Simulation summary

Within HSE06 hybrid DFT, BaWO3F2 (Ama2) is found to have a calculated bandgap energy of 5.54 eV. SnBi2Sb2 (P3m1) was studied in r²SCAN+rVV10, where its ωp,a equals 3.25 eV, its plasma frequency along the b axis equals 3.25 eV, its c-axis plasma energy ħω_p equals 2.98 eV and its highest Drude plasma frequency along any direction equals 3.25 eV. Within r²SCAN+DMFT at 600 K, Sr3Ni2O6 (I4/mmm) is found to have a sensitivity of the electrical resistivity to a factor-of-ten decrease in the assumed scattering rate of 21 %, a κe(600 K) from paramagnetic DMFT of 2.7 W/m-K and a DMFT power factor in the paramagnetic state at 600 K of 0.0 μW/(cm K²). ScAsS (P-3m1) was studied in r2SCAN meta-GGA, where its density ρ equals 3.71 g cm⁻³, its energy relative to the most stable decomposition products equals 427 meV atom⁻¹, its cohesion energy equals 4.43 eV/atom and its electronic density of states at the Fermi level N(EF) equals 0.65 per eV per atom. Zr3B2C2 (R-3m) was studied in r2SCAN meta-GGA, where its r2SCAN resistivity of a square wire of width 8 nm at 300 K equals 41.8 μΩ cm. Within r2SCAN meta-GGA, La3SbO3 (C2/c) (temperature: 300) (remark: without scattering by electrons) is found to have a κL along the highest-κ direction at 300 K (r2SCAN, BTE) of 4.15 W/m-K, a Tr(κL)/3 of the isotopically pure material at 300 K (BTE, r2SCAN functional) of 3.28 W/m-K, a BTE-calculated LTC along the a axis at 300 K using r2SCAN of 1.78 W/m-K, a b-axis lattice thermal conductivity at 300 K from the Boltzmann transport equation with r2SCAN of 4.10 W/m-K and a c-axis lattice thermal conductivity at 300 K from the Boltzmann transport equation with r2SCAN of 4.15 W/m-K. Ir2Te3 (R-3c) (temperature: 300) was studied in Boltzmann equation in PET-MAD, on a structure that the potential relaxed and DFT didn't, where its relative coherence contribution to the lattice thermal conductivity at 300 K (BTE, machine-learned potential) equals 0.88 %, its fractional four-phonon scattering rate Γ4/Γ_tot of heat-carrying phonons at 300 K from the Boltzmann transport equation (BTE) using an ML interatomic potential equals 4.2 %, its phonon mean free path at 50% cumulative lattice thermal conductivity at 300 K (BTE, machine-learning potential) equals 64.1 nm, its a-axis lattice thermal conductivity at 300 K (BTE, machine-learned potential) equals 11.01 W/m-K, its lattice thermal conductivity along the b axis at 300 K from the Boltzmann transport equation with a machine-learning potential equals 11.01 W/m-K and its c-axis phonon thermal conductivity κph at T = 300 K (Boltzmann transport equation, MLFF) equals 12.07 W/m-K. Ti4Nb2GaAlH2 (I4/mmm) was studied in DFT (PBEsol), where its shear modulus G equals 60 GPa and its Young's modulus (Y) equals 159 GPa.